## diffusion of the Al vacancy along the coincidence interface of RuAl(110) with Ti-terminated TiN(111), 13:21 surface unit cells, twist angle 11.3°, in-plane strain in TiN of 1.7% and -1.2%
RPBE results
remark: the same calculation in r2SCAN missed its lab check; an idealized interface
diffusion barrier along [001]: 2.36 eV
diffusion barrier along [11̄0]: 2.36 eV

## diffusion of the Si vacancy along the coincidence interface of B20 CoSi(001) with TiN(001), 4:9 surface unit cells, twist angle 0°, in-plane strain in TiN of -2.4% and -2.4%
GGA-PBEsol results
remark: the same calculation in r2SCAN missed its lab check; an idealized interface; not relaxed in its magnetic state; the interface was relaxed in a higher electronic state
diffusion barrier along [100]: 1.64 eV
diffusion barrier along [010]: 1.39 eV
minimum migration barrier over directions, relative to the bulk value: 0.36 eV
migration barrier in the easiest direction minus the bulk's, plus the segregation energy: -1.08 eV

## MnP-type NiSi, V(Ni)-mediated Ag(Ni) diffusion, path: the lowest for long-range travel
r²SCAN results
remark: not checked against measurements
activation energy for migration: 2.63 eV

## β-Ga₂O₃ (C2/m), Cuᵢ migration, path: the lowest for long-range travel along one line, charge +1
r²SCAN results
remark: not checked against measurements
activation energy for migration: 0.20 eV
pressure derivative of the migration barrier, dE_m/dP: -0.4 Å^3
biaxial strain sensitivity of the activation energy for migration, (001) plane, tension positive: 8 meV/%
dE_m/dε (uniaxial stress ∥ [100], tensile ε > 0): -3 meV/%

## TiTaN₂ (I4₁/amd), Alᵢ migration, ordered phase of the alloy
PBEsol on r2SCAN geometries results
remark: not checked against measurements
diffusion barrier along [100]: 0.88 eV
3D migration barrier: 0.90 eV
dissolution energy of Al at the rate-limiting saddle point (reference: bulk aluminum): 9.17 eV

## Al monovacancy on C2/m CuAl(111̄) with Al termination, surface atoms shifted to the lowest-energy configuration found at the cut's own periodicity, cell setting with β = 125°
r²SCAN results
remark: this method missed its lab check on pure metals' adatoms; its lowest form is Al vacancy plus Al on Cu's site plus Cu on Al's site; another, rearranged cut of this plane is lower; this form of the face wouldn't be stable in equilibrium; the path runs obliquely to this direction
diffusion barrier E_m along [11̄0]: 1.68 eV
sum of formation and migration energies for diffusion along [11̄0], stoichiometric composition at 300 °C: 2.08 eV
TS energy along [11̄0] relative to the unreconstructed defect: 1.67 eV
E_m⊥, migration barrier perpendicular to the [11̄0] direction: 1.68 eV
Q_⊥ (E_f + E_m) for diffusion perpendicular to [11̄0], stoichiometric crystal at 300 °C: 2.08 eV
transition state energy E_TS across [11̄0] with the unreconstructed defect as the energy zero: 1.67 eV

## LuSi (Cmcm), silicon interstitial
r²SCAN results
remark: this method missed its lab check on diffusion in compounds
migration barrier along the a axis: 1.37 eV
diffusion activation energy Q along the a axis, defect formation plus migration, stoichiometric composition at 300 °C: 4.88 eV
migration barrier along b: 1.40 eV
activation energy Q for diffusion ∥ b, defect formation energy plus migration barrier, stoichiometric compound at 300 °C: 4.91 eV
migration barrier along c: 0.98 eV
defect formation energy plus migration barrier along the c axis, stoichiometric crystal at 300 °C: 4.48 eV

## baddeleyite (ZrO₂), Cᵢ migration, path: the lowest for long-range travel along one line, charge +4
HSE06 results
remark: not checked against measurements
activation energy for migration: 0.91 eV